Calculated properties

* PdNi<sub>2</sub>Co<sub>3</sub>FeMn (C2/m): PBEsol formation energy per atom 0.04 eV per atom
* Hf5Pd3 (P4/mmm): PBEsol formation energy per atom -0.54 eV per atom
* Pt<sub>3</sub>Mn<sub>3</sub>Fe (P1): HSE06 (remark: doubtful: it includes the strain energy of another functional's geometry) formation energy per atom -0.28 eV per atom
* K2NaZrOF5 (I4mm): HSE06 formation energy per atom -3.25 eV per atom
* Y<sub>4</sub>SiO<sub>8</sub> (C2/m): SevenNet-0 (machine-learned potential) formation energy per atom -3.22 eV per atom
* PbIrF6 (R-3): r2SCAN formation energy per atom -2.00 eV per atom
* CsHg2AlTe4 (I222): r2SCAN formation energy per atom -0.59 eV per atom
* W<sub>2</sub>NbSe<sub>6</sub> (Cm): optB88-vdW (remark: doubtful: it includes the strain energy of another functional's geometry) formation energy per atom -0.63 eV per atom
* ZnSe (R-3m): rMS-RPBEl (remark: doubtful: it includes the strain energy of another functional's geometry) formation energy per atom -0.52 eV per atom [lab value: ZnSe (F-43m): formation enthalpy = -163 kJ/mol (298 K)]
* CsCdAlP2 (C2/m): r2SCAN+D3(BJ) (remark: doubtful: it includes the strain energy of another functional's geometry) formation energy per atom -0.49 eV per atom
* CrS<sub>2</sub> (Fmm2): rev-vdW-DF2 formation energy per atom -0.83 eV per atom
* Ba2LiAuIn4 (Amm2): AM05 (remark: doubtful: it includes the strain energy of another functional's geometry) formation energy per atom -0.46 eV per atom